compound, space group, method, bulk elastic modulus [GPa]
Ca2La12PtTe13, R-3, r²SCAN+rVV10, 54
InTe3, "Cmcm, no. 63", r²SCAN+rVV10, 39
TlZr2AsSe2, "R-3m, no. 166", r²SCAN+rVV10, 69
Zr2Si (dizirconium silicide), "I4/mcm, no. 140", r²SCAN+rVV10, 134
TiSi17N24, "Pm, no. 6", r2SCAN, 246
LaCoGe2, Cmcm, r2SCAN, 94
Na2LiYIn2S6, C2/m, r2SCAN, 51
LaTa2Ru3, "R3m, no. 160", r2SCAN, 112
Ba3SiO5 (tribarium silicate), "I4/mcm, no. 140", r²SCAN+rVV10, 88
Sc3Mn4Fe14In4Sn14, "Amm2, no. 38", r2SCAN, 100
ordered Cd0.5Zn0.5BeO2, "Pc, no. 7", r2SCAN, 166
Zr2N2Te, "Immm, no. 71", r2SCAN, 117